When MoO2Cl2 adsorbed on Ru(0001), with a quarter layer of O in hcp hollows (2×2) (coverage 0.99 per nm², intact) is calculated with r2SCAN+rVV10 (remark: not checked against measurements; at best metastable, as a reacted form is lower in r2SCAN+rVV10), the adsorption energy, negative when adsorption is favourable is -2.51 eV.
We ran r2SCAN+rVV10 on CoCp2 adsorbed on bare TiN(100) (not dissociated, surface concentration 0.86E14 cm-2) (remark: this method missed its lab check) and found that its adsorption energy, negative when adsorption is favourable is -0.96 eV.
We ran rev-vdW-DF2//r2SCAN+rVV10 on B2H6 on clean α-Al2O3(0001) (not dissociated, surface concentration 0.73E14 cm-2) (remark: not checked against measurements) and found that its adsorption energy, negative when adsorption is favourable is -0.60 eV.
When Ta(NtBu)(NEt2)3 adsorbed on amorphous Si3N4 with 4.3 NH2 and 4.3 NH per nm² (not dissociated, surface concentration 0.43E14 cm-2) is calculated with HSE06-D3//r2SCAN+rVV10 (remark: not checked against measurements; one small patch, and a learned potential made the glass; the surface is metastable, as it has a lower form), the adsorption energy, negative when adsorption is favourable is -1.36 eV.
When CO on a (2×2)-O overlayer at fcc hollows on Ir(111), θ_O = 1/4 ML (not dissociated, surface concentration 0.98E14 cm-2) is calculated with vdW-DF2 (remark: not checked against measurements), the adsorption energy, negative when adsorption is favourable is -1.65 eV.
When atomic N adsorbed on bare hexagonal La2O3(0001) (coverage 0.83 per nm²) is calculated with r2SCAN+rVV10 (remark: not checked against measurements; a bond of the surface opens), the adsorption energy, negative when adsorption is favourable is -1.98 eV and the Ead referenced to 0.5 N2 is 2.81 eV.
When SiCl4 adsorbate on a hydroxylated In2O3(111) surface (bixbyite structure) with a bridging OH coverage of 3.4 per nm² (not dissociated, surface concentration 0.56E14 cm-2) is calculated with RPA@PBEsol//r2SCAN+rVV10 (remark: not checked against measurements; partly dissociated, with a bond stretched by over 18%; at best metastable, as a reacted form is lower in r2SCAN+rVV10; a bond of the surface opens), the adsorption energy, negative when adsorption is favourable is -1.14 eV.
We ran r2SCAN+rVV10 on Hf(NMe2)4 adsorbed on bare α-MoO3(010) (coverage 0.77 per nm², intact) (remark: not checked against measurements; the gap nearly closes, so it's sensitive to the cell and method) and found that its adsorption energy, negative when adsorption is favourable is -1.86 eV.